{"formula": "PbSn3S4", "sg": "Pm", "case": "Br substituting for S (site 3 of 4), 1 in 16", "xc": "r2SCAN+SOC", "computed widest gap near the Fermi level [eV]": 0.446, "computed gap between filled and empty levels [eV]": 0.000}
{"formula": "K3NaAg2As2", "sg": "Pm", "case": "Ca substituting for K (next to 4 Ag, 4 As, 4 K and 3 Na), 1 in 12", "xc": "HSE06", "computed widest gap near the Fermi level [eV]": 1.105, "computed gap between filled and empty levels [eV]": 0.000}
{"formula": "wurtzite-derived Zn3MoN4", "xc": "r2SCAN+rVV10", "computed widest gap near the Fermi level [eV]": 2.561, "computed gap between filled and empty levels [eV]": 2.561}
{"formula": "Na4MoN2O2", "sg": "P-1, no. 2", "case": "neutral V(O) defect (4-fold site), 36-atom cell", "xc": "HSE06", "computed widest gap near the Fermi level [eV]": 2.480, "computed gap between filled and empty levels [eV]": 2.480}
{"formula": "Tl6SBr4", "sg": "P4/mnc, no. 128", "xc": "HSE06", "computed widest gap near the Fermi level [eV]": 2.471, "computed gap between filled and empty levels [eV]": 2.471}
{"formula": "TaCl4", "sg": "C2/m", "xc": "HSE12", "computed widest gap near the Fermi level [eV]": 2.499, "computed gap between filled and empty levels [eV]": 2.499}
{"formula": "BaAgAuS2", "sg": "C2/m", "case": "Cu substituting for Au, 1 in 6", "xc": "HSE06", "computed widest gap near the Fermi level [eV]": 1.767, "computed gap between filled and empty levels [eV]": 1.767}
{"formula": "AgInGeS4", "sg": "I-4", "xc": "HSE06", "computed widest gap near the Fermi level [eV]": 2.712, "computed gap between filled and empty levels [eV]": 2.712}
{"formula": "cubic CaSiO3 perovskite", "sg": "Pm-3m", "case": "Sr substituting for Ca, 25% Sr", "xc": "HSE06", "computed widest gap near the Fermi level [eV]": 5.627, "computed gap between filled and empty levels [eV]": 5.627}
{"formula": "KTlSe2 (potassium thallium selenide)", "sg": "I4/mcm, no. 140", "case": "Pb(Tl) defect, 1 in 8", "xc": "HSE06", "computed widest gap near the Fermi level [eV]": 0.997, "computed gap between filled and empty levels [eV]": 0.000}
{"formula": "Cd3HgS3Se", "sg": "R3m, no. 160", "xc": "r²SCAN", "computed widest gap near the Fermi level [eV]": 0.630, "computed gap between filled and empty levels [eV]": 0.630}
{"formula": "MgCd4S3Se2", "sg": "P1, no. 1", "case": "neutral V(Se) defect (site 2 of 2), 30-atom cell", "xc": "HISS", "computed widest gap near the Fermi level [eV]": 2.337, "computed gap between filled and empty levels [eV]": 2.337}
{"formula": "Zn6S5Se", "sg": "C222, no. 21", "case": "neutral V(S) defect (site 3 of 3), 24-atom cell", "xc": "HSE06", "computed widest gap near the Fermi level [eV]": 2.522, "computed gap between filled and empty levels [eV]": 2.522}
{"formula": "thiospinel Sc2MnS4", "case": "neutral Li(i) defect, 28-atom cell", "xc": "HSE06", "remark": "not the ground state; doubtful: the moment doesn't fit the electron count, so bands are partly filled on this k-mesh", "computed widest gap near the Fermi level [eV]": 1.893, "computed gap between filled and empty levels [eV]": 0.000, "net spin moment of the cell [μB]": 19.75, "largest spin moment on one atom [μB]": 4.469}
{"formula": "HgZn2S3 (mercury zinc sulfide)", "sg": "R3, no. 146", "case": "Te(S) defect (site 2 of 4), 1 in 24", "xc": "GGA-PBEsol", "computed widest gap near the Fermi level [eV]": 0.885, "computed gap between filled and empty levels [eV]": 0.885}
{"formula": "Cd4HgZn3Se8 (cadmium mercury zinc selenide)", "sg": "P3m1, no. 156", "xc": "HSE06", "computed widest gap near the Fermi level [eV]": 1.116, "computed gap between filled and empty levels [eV]": 1.116}
{"formula": "YLuTa2O8 (yttrium lutetium tantalum oxide)", "sg": "C2, no. 5", "case": "neutral H(i) defect, 24-atom cell", "xc": "r²SCAN", "computed widest gap near the Fermi level [eV]": 3.682, "computed gap between filled and empty levels [eV]": 0.474}
{"formula": "In3Ga2Al3As8 (indium gallium aluminum arsenide)", "sg": "P222, no. 16", "xc": "GGA-PBEsol", "computed widest gap near the Fermi level [eV]": 0.515, "computed gap between filled and empty levels [eV]": 0.515}
{"formula": "RhAlCl6", "case": "Ni substituting for Rh in a sheet, 1 in 4", "xc": "HSEsol", "computed widest gap near the Fermi level [eV]": 2.879, "net spin moment of the cell [μB]": 1, "largest spin moment on one atom [μB]": 1.398}
{"formula": "In2Al2P3As", "sg": "Fmm2, no. 42", "case": "neutral As(In) defect, 32-atom cell", "xc": "MS1", "computed widest gap near the Fermi level [eV]": 0.524, "computed gap between filled and empty levels [eV]": 0.524}
{"formula": "Mg2BeCd3Te6", "sg": "P3m1", "case": "neutral Te-on-Be antisite, 48-atom cell", "xc": "HSE06", "computed widest gap near the Fermi level [eV]": 0.592, "computed gap between filled and empty levels [eV]": 0.592}
{"formula": "LiInPb2O6 (lithium indium lead oxide)", "sg": "R3, no. 146", "case": "neutral In(Pb) defect (site 2 of 2), 30-atom cell", "xc": "HSE06", "remark": "doubtful: a hybrid seldom loses a moment, so this one has probably kept a false state from its start", "computed widest gap near the Fermi level [eV]": 1.386, "computed gap between filled and empty levels [eV]": 0.000, "net spin moment of the cell [μB]": 0.000, "largest spin moment on one atom [μB]": 0.140}
{"formula": "Cd2Zn4S5Se", "sg": "Cm", "xc": "DD-PBE0", "computed widest gap near the Fermi level [eV]": 2.441, "computed gap between filled and empty levels [eV]": 2.441}
{"formula": "BaCN2", "sg": "R-3c, no. 167", "case": "Al(C) defect, 1 in 12", "xc": "mTASK", "computed widest gap near the Fermi level [eV]": 3.491, "computed gap between filled and empty levels [eV]": 0.317}